| Formula | Case | Method | Remark | Result |
|---|---|---|---|---|
| gas-phase conversion of TiBr4 to Ti(CH3O)Br3 via protonolysis by CH3OH with release of HBr | - | CCSD(T)//ωB97X-D3(BJ) | the same calculation in ωB97M-V missed its lab check on transition metals' reaction enthalpies | heat of reaction ΔH at 298 K -16.4 kJ mol⁻¹ |
| gas-phase reaction AlH2(CH2CHCH2) → AlH2 + CH2CHCH2 | - | RPBE//PBE0-D3(BJ) | not checked against measurements | ΔH_rxn at 298 K 249.2 kJ mol⁻¹ |
| gas-phase reaction SnH3(vinyl) → SnH2 + C2H4 | - | ωB97M-V//PBE0-D3(BJ) | not checked against measurements | heat of reaction at 298 K (ΔH, negative if exothermic) 58.0 kJ mol⁻¹; free energy change ΔG for the reaction at 298 K, 1 bar 18 kJ mol⁻¹; free energy change ΔG for the reaction at 500 K, 1 bar -10 kJ mol⁻¹; free energy change ΔG for the reaction at 700 K, 1 bar -36 kJ mol⁻¹ |
| gas-phase reaction SiH3OCH(CH2N(CH3)2)(CH3) → Hdmap + SiH2 | Hdmap: 1-dimethylamino-2-propanol | ωB97M-V//PBE0-D3(BJ) | not checked against measurements | ΔH_rxn at 298 K 310.6 kJ mol⁻¹ |
| gas-phase conversion of WCl5 to W(NH2NH)Cl4 via protonolysis by N2H4 with release of HCl | - | CCSD(T)//ωB97X-D3(BJ) | the same calculation in ωB97M-V missed its lab check on transition metals' reaction enthalpies; strong spin-orbit coupling is left out | heat of reaction ΔH at 298 K -58.9 kJ mol⁻¹ |
| the gas-phase reaction Mo(MeCp)(CO)2(NO) + Si(NH2)4 → Mo(NH2)(CO)2(NO) + Si(NH2)3(cyclo[C(CH3)CHCHCHCH]) | second reactant: a molecular model of an amino group; surface modeled: silicon nitride | ωB97M-V//ωB97X-D3(BJ) | not checked against measurements | heat of reaction ΔH at 298 K 275.3 kJ mol⁻¹; molar Gibbs energy change on reaction at 100 °C and a pressure of 1 bar 258.2 kJ mol⁻¹; molar Gibbs energy change on reaction at 200 °C and a pressure of 1 bar 253.5 kJ mol⁻¹; molar Gibbs energy change on reaction at 300 °C and a pressure of 1 bar 248.8 kJ mol⁻¹; molar Gibbs energy change on reaction at 400 °C and a pressure of 1 bar 244.1 kJ mol⁻¹ |
| gas-phase reaction Ru(CH2CHCHCH2)(CO)3 → Ru(CO)3 + CH2CHCHCH2 | - | RPBE//PBE0-D3(BJ) | not checked against measurements | ΔH_rxn at 298 K 192.7 kJ mol⁻¹ |
| gas-phase reaction Ga(dmap)3 + H2O → Ga(OH)(dmap)2 + Hdmap | dmap: 1-dimethylamino-2-propoxo | r2SCAN-D4//PBE0-D3(BJ) | not checked against measurements | heat of reaction at 298 K (ΔH, negative if exothermic) -3.9 kJ mol⁻¹ |
| gas-phase reaction H2O + cyclo[OSiH2OSiH2OSiH2] → HOSiH2OSiH2OSiH2OH | second reactant: a molecular model of a siloxane ring of three Si; surface modeled: silica | ωB97M-V//ωB97X-D3(BJ) | not checked against measurements | heat of reaction ΔH at 298 K -20.7 kJ mol⁻¹; molar Gibbs energy change on reaction at 100 °C and a pressure of 1 bar 21.0 kJ mol⁻¹; molar Gibbs energy change on reaction at 200 °C and a pressure of 1 bar 32.6 kJ mol⁻¹; molar Gibbs energy change on reaction at 300 °C and a pressure of 1 bar 44.1 kJ mol⁻¹; molar Gibbs energy change on reaction at 400 °C and a pressure of 1 bar 55.4 kJ mol⁻¹ |
| gas-phase reaction Hf(nPr)(NMe2)3 → HfH(NMe2)3 + propene | - | r2SCAN-D4//PBE0-D3(BJ) | not checked against measurements | heat of reaction at 298 K (ΔH, negative if exothermic) 109.5 kJ mol⁻¹ |
| gas-phase reaction Al(CH3CH(CH2)CH3)Br2 → AlHBr2 + CH3C(CH2)CH3 | - | CCSD(T)//PBE0-D3(BJ) | the same calculation in ωB97M-V missed its lab check | ΔH_rxn at 298 K 112.0 kJ mol⁻¹ |
| gas-phase reaction GeEt4 + NH3 → GeEt3(NH2) + C2H6 | - | ωB97M(2)//PBE0-D3(BJ) | not checked against measurements | heat of reaction at 298 K (ΔH, negative if exothermic) -24.7 kJ mol⁻¹ |
| gas-phase reaction TiCl3(OtBu) → TiCl3(OH) + Me2C=CH2 | - | ωB97M-V//PBE0-D3(BJ) | not checked against measurements | heat of reaction at 298 K (ΔH, negative if exothermic) 92.3 kJ mol⁻¹; free energy change ΔG for the reaction at 298 K, 1 bar 37 kJ mol⁻¹; free energy change ΔG for the reaction at 500 K, 1 bar -3 kJ mol⁻¹; free energy change ΔG for the reaction at 700 K, 1 bar -43 kJ mol⁻¹ |
| gas-phase reaction BiH2(CF3) → BiH + CHF3 | - | CCSD(T)//PBE0-D3(BJ) | not checked against measurements; spin-orbit coupling is treated only roughly | heat of reaction at 298 K (ΔH, negative if exothermic) -39.4 kJ mol⁻¹ |
| the gas-phase abstraction RhH(CO)4 + H → Rh(CO)4 + H2 | - | CCSD(T)//ωB97X-D3(BJ) | the same calculation in ωB97M-V missed its lab check on transition metals' reaction enthalpies | heat of reaction ΔH at 298 K -142.1 kJ mol⁻¹ |
| gas-phase reaction MoOCl4 + Si(NH2)(OSiH3)3 → MoO(NH2)Cl3 + SiCl(OSiH3)3 | second reactant: a molecular model of an amino group on oxide; surface modeled: silicon oxynitride | ωB97M-V//ωB97X-D3(BJ) | not checked against measurements | heat of reaction ΔH at 298 K -16.3 kJ mol⁻¹; molar Gibbs energy change on reaction at 100 °C and a pressure of 1 bar -26.2 kJ mol⁻¹; molar Gibbs energy change on reaction at 200 °C and a pressure of 1 bar -28.0 kJ mol⁻¹; molar Gibbs energy change on reaction at 300 °C and a pressure of 1 bar -29.7 kJ mol⁻¹; molar Gibbs energy change on reaction at 400 °C and a pressure of 1 bar -31.2 kJ mol⁻¹ |